{"formula": "In-Zn-O in the amorphous phase (In:Zn at. ratio 5:1)", "case": "O atom (bonded to 4 In and 1 Zn at 2.03 to 2.58 Å), defect-free quenched configuration #2", "xc": "LAK on r²SCAN geometries", "remark": "such values missed their lab check; a learned potential made the glass", "oxygen-17 quadrupolar coupling C_Q [MHz]": -0.68}
{"formula": "amorphous InGaZnO4", "case": "Ga atom (neighbours O at 1.75, 1.76 and 1.79 Å; nearest metal Ga at 3.04 Å; 2.08 Å from the defect) at an O vacancy (charge +2; the missing O was bonded to 2 Ga and 1 Zn; nearest metals Zn at 1.9 Å, Ga at 2.1 Å, Ga at 2.7 Å, In at 3.6 Å and Ga at 3.8 Å)", "xc": "HSE06 ΔSCF on r²SCAN geometries", "remark": "not checked against measurements; a learned potential made the glass; includes a lasting rearrangement of the glass; without the cell's charged background, about 0.2 eV higher per unit of positive charge", "XPS chemical shift ΔE_b of the Ga 2p level relative to its mean in the defect-free film [eV]": 0.98}
{"formula": "aqueous-phase conversion of [Co(H₂O)₆]³⁺ to [Co(C₅H₇O₂)(H₂O)₄]²⁺ by uptake of C₅H₇O₂⁻ and loss of 2 H₂O", "case": "ligand, in any protonation state: acetylacetonate", "xc": "ωB97M-V/SMD//B3LYP-D4 with no outer waters", "remark": "this method missed its lab check; the method's mean absolute error on like measurements is 8.1 log units; a ligand is largely a radical, so the oxidation state is only formal", "decadic logarithm of the complexation constant at 25 °C": 35.9, "standard reaction free energy ΔG° at 25 °C [kJ mol⁻¹]": -205.0}
{"formula": "bare Mo(110)", "case": "reaction WF4* → WF3* + F* (further dissociation; following WF6 → WF5* + F* and then WF5* → WF4* + F*; the grafted W is bonded to four Mo of the surface), 1.12 nm² cell", "xc": "transition-state theory on rev-vdW-DF2//r²SCAN+rVV10", "remark": "not checked against measurements", "lg(k/s⁻¹) at 100 °C": 4.1, "lg(k/s⁻¹) at 200 °C": 5.9, "lg(k/s⁻¹) at 300 °C": 7.1, "lg(k/s⁻¹) at 400 °C": 7.9}
{"formula": "clean Mo(110) surface versus an a-SiO₂ surface with 4.1 OH groups per nm²", "case": "initial uptake of triethylaluminium with no inhibitor, precursor pressure at the surface 10 Pa", "xc": "transition-state theory on r²SCAN+rVV10 (no better than guessing on published processes)", "remark": "this method missed its lab check on sticking probabilities; first steps on ideal surfaces, not a film's selectivity; one patch of a glass that a learned potential made; the slab has a lower form; this approach missed its lab check on selectivity; uptake on Mo(110) may be too high", "log10 uptake rate on Mo(110) minus log10 uptake rate on SiO₂ at 150 °C": 0.0, "log10 uptake rate on Mo(110) minus log10 uptake rate on SiO₂ at 250 °C": 0.0, "log10 uptake rate on Mo(110) minus log10 uptake rate on SiO₂ at 350 °C": 0.0}
{"formula": "elementary step Ti(NH₂)F₂* → Ti(NH)F₂* + H* at the N/Ti-terminated (100) surface of TiN", "xc": "harmonic transition-state theory on r²SCAN+rVV10//rev-vdW-DF2", "remark": "the same calculation in rev-vdW-DF2 missed its lab check on barriers", "log10(k_f/s⁻¹) at 200 °C": 3.0, "log10(k_f/s⁻¹) at 300 °C": 4.7, "log10(k_f/s⁻¹) at 400 °C": 5.9, "log10(k_rev/s⁻¹) at 300 °C, per site at unit coverages": 6.8}
{"formula": "O vacancy in an W(110)–a-Al₂O₃–W(110) sandwich containing 6.2 surplus O atoms per nm²", "case": "interface #2, 9.5 Å from the electrode's outermost atomic layer, in amorphous Al₂O₃, CN = 3 (Al), 8.8×10¹³/cm²", "xc": "HSE06 hybrid DFT", "remark": "one site in one model; not checked against measurements", "formation energy at the metal gate Fermi level, chemical potential from O₂ molecules [eV]": 5.84, "E_scav(O), this site → interstitial in the electrode interior (negative = exothermic) [eV]": 6.60, "energy change on moving this site's O atom to the closer interface (negative if energetically favorable) [eV]": 1.95}
{"formula": "amorphous phase of In-Ga-Zn-O with 3:1:1 cation stoichiometry", "case": "O atom (bonded to 2 In and 1 Ga; 2.05 Å from the defect) at interstitial H (charge -1; as a hydroxyl; nearest metals In at 2.7 Å, In at 2.8 Å, In at 2.9 Å, In at 3.0 Å and Zn at 3.1 Å)", "xc": "r2SCAN meta-GGA", "remark": "such values missed their lab check; a learned potential made the glass; metals trap two of the electrons, and in HSE06 such forms are almost never as stable as charge +1; includes a lasting rearrangement of the glass", "oxygen-17 quadrupolar coupling C_Q [MHz]": 3.94, "asymmetry parameter η of the electric field gradient tensor": 0.86}
{"formula": "O₂/Ir(111)", "xc": "rev-vdW-DF2", "remark": "this method missed its lab check", "ΔE_ads (negative for stable adsorption) [eV]": -1.59, "ΔE_f [H₂O(g)/H₂(g) reference] [eV]": 3.26}
{"formula": "polar orthorhombic (Pca21) HfO2 with La on 3.12% of the cation sites and Nb on 3.12% of the cation sites", "case": "stress-free, one quasi-random Hf30LaNbO64 cell", "xc": "r²SCAN+rVV10", "mean atomic charge of La from Bader analysis [e]": 2.14, "mean atomic charge of Hf from Bader analysis [e]": 2.73, "mean atomic charge of Nb from Bader analysis [e]": 2.88, "mean atomic charge of O from Bader analysis [e]": -1.36}
{"formula": "ferroelectric lithium metaniobate", "case": "substitutional Al impurity at the Nb site", "xc": "HSE06 hybrid DFT", "remark": "this charge state isn't settled", "nearest-neighbor Al-O distance (charge state +4) [angstrom]": 1.76, "Δr(Al) from the lattice site, q = +4 [angstrom]": 0.48, "nearest-neighbor Al-O distance (charge state +3) [angstrom]": 1.74, "Δr(Al) from the lattice site, q = +3 [angstrom]": 0.75, "nearest-neighbor Al-O distance (charge state +1) [angstrom]": 1.78, "Δr(Al) from the lattice site, q = +1 [angstrom]": 0.57}
{"formula": "amorphous phase of In-Ga-Zn-O with 5:1:6 cation stoichiometry", "case": "O atom (bonded to 3 In and 1 Ga at 1.86 to 2.35 Å), defect-free quenched configuration #2", "xc": "LAK on r²SCAN geometries", "remark": "such values missed their lab check; a learned potential made the glass", "oxygen-17 quadrupolar coupling C_Q [MHz]": 2.94}
{"formula": "rearranged form of amorphous SiO2 with OH", "case": "recoil ejection of O from the surface, PKA: O with 2 O–Si bonds to the surface, depth from topmost atom: 1.59 Å, E_PKA = 12.58 eV, direction: outward normal, cell: 1.45 nm², temperature: 0 K, one trajectory", "xc": "r²SCAN molecular dynamics", "remark": "a learned potential made the glass", "outward z-displacement of O at time 4.5 fs [angstrom]": 0.54, "outward z-displacement of O at time 9.73 fs [angstrom]": 1.07, "outward z-displacement of O at time 15.32 fs [angstrom]": 1.50, "outward z-displacement of O at time 23.79 fs [angstrom]": 2.03, "outward z-displacement of O at time 32.79 fs [angstrom]": 2.50, "outward z-displacement of O at time 44.79 fs [angstrom]": 3.05}
{"formula": "W self-diffusion along the Σ3 (110) twist grain boundary in bcc W", "xc": "DFT (PBEsol)", "remark": "the same calculation in r2SCAN missed its lab check", "sum of migration energy along [11̄2] and any defect formation energy [eV]": 4.51, "sum of migration energy along [11̄1̄] and any defect formation energy [eV]": 4.33, "change in diffusion activation energy from bulk to boundary (direction of lowest activation energy) [eV]": -0.82}
{"formula": "Cu on pristine free-standing 1L h-BN (single atom)", "case": "relaxed adsorption geometry", "xc": "r²SCAN+rVV10", "remark": "this method missed its lab check", "absolute out-of-plane displacement from the sheet mid-plane [angstrom]": 2.12}
{"formula": "hafnium zirconate", "sg": "Pc, monoclinic", "case": "substitutional F impurity at the O site paired with an interstitial H atom, polar orthorhombic phase, Hf and Zr in alternate (001) planes, charge +1, spin 1/2, on the O site with 1 Hf and 2 Zr at a mean 2.11 Å, about C1 symmetry, nucleus: Hf with 7 O at 2.05 to 2.24 Å, 3.4 Å from the atom with the most spin", "xc": "DD-PBE0 on HSE06 geometries", "remark": "hardly checked against measurements for such a metal; this charge is never the stable one; the isotropic part lacks core polarization", "A_iso(¹⁷⁷Hf) [MHz]": 26.7, "axial part (A∥ − A_iso)/2 of the ¹⁷⁷Hf hyperfine tensor [MHz]": -0.85}
{"formula": "reaction Rh(hfac)* → Rh(CF3C(O)CC(CF3)O)* + H* on Rh(211)", "case": "hfac: hexafluoroacetylacetonate", "xc": "harmonic transition-state theory on r²SCAN+rVV10//rev-vdW-DF2", "remark": "the same calculation in rev-vdW-DF2 missed its lab check on barriers; the slab's lower magnetic state isn't used", "log10(k_f/s⁻¹) at 200 °C": 4.2, "log10(k_f/s⁻¹) at 300 °C": 5.7, "log10(k_f/s⁻¹) at 400 °C": 6.8, "log10(k_rev/s⁻¹) at 300 °C, per site at unit coverages": 4.7}
{"formula": "metallic silver", "sg": "Fm3̄m, cubic", "case": "isolated [111] wire in vacuum, 0.56 nm in diameter,, 10 atoms/cell", "xc": "r2SCAN meta-GGA", "fraction of bulk bonds broken in the ideal cut (bond cutoff 3.48 Å) [%]": 50, "fraction of undercoordinated atoms in the ideal bulk-cut structure [%]": 100}
{"formula": "Cu4 Si2 Zr3", "sg": "P6̄2m, hexagonal", "case": "r2SCAN lattice parameters and atomic positions", "xc": "HSE06 hybrid DFT", "average Fermi velocity [×10⁵ m/s]": 3.41}
{"formula": "gas-phase dissociative electron attachment e⁻ + PH2(vinyl) → PH(vinyl) + H⁻", "xc": "B2GP-PLYP-D3(BJ)//ωB97X-D3(BJ)", "remark": "not checked against measurements", "thermodynamic threshold (T = 0 K) [eV]": 2.66}
{"formula": "adsorbate-free Ru(0001)", "case": "surface Ru atom (bonded to 9 Ru, and to O of the adsorbate; 0.1 Å above the adsorbate-free surface's top heavy atom; one of 4 alike) beside the adsorbed product of the step MoO2Cl2 → MoOCl2* + O*, 0.99 nm⁻² coverage", "xc": "r²SCAN+rVV10", "remark": "the product may have lower forms", "Ru-Ru bond length (min) [angstrom]": 2.58, "length of the longest ruthenium–ruthenium bond [angstrom]": 2.82, "bond length between surface Ru and adsorbate O [angstrom]": 1.98}
{"formula": "Mo substituting for one Ti atom at a depth of 1.8 Å in Si-terminated C54 TiSi₂(111)", "case": "c > b > a cell setting", "xc": "RPBE on rescaled rev-vdW-DF2 geometries", "remark": "the same calculation in rev-vdW-DF2 missed its lab check on pure metals; the clean surface is partly reconstructed", "substitution energy of Mo for Ti relative to bulk Mo and bulk Ti [eV]": 0.67, "E_seg (vs. equivalent site 4.7 Å deep, negative when this site is preferred) [eV]": 0.37}
{"formula": "δ-AuSn", "sg": "P63/mmc", "xc": "TASK", "remark": "not checked against measurements", "G/A (ballistic) across (0001) [×10¹⁵ S/m²]": 0.679, "G/A (ballistic) across (101̄0) [×10¹⁵ S/m²]": 0.700, "G/A (ballistic) across (112̄0) [×10¹⁵ S/m²]": 0.712, "G/A (ballistic) across (101̄1) [×10¹⁵ S/m²]": 0.671, "mean ballistic G/A, averaged over all planes [×10¹⁵ S/m²]": 0.676}
{"formula": "wurtzite ZnO doped with Na on 4.17% of cation sites and charge-compensated by vacancies on 2.08% of the O sites", "case": "σ = 0, single SQS configuration, Zn₄₆Na₂O₄₇", "xc": "HSE06 hybrid DFT", "remark": "not checked against measurements", "v_L along c at constant D [km/s]": 6.22}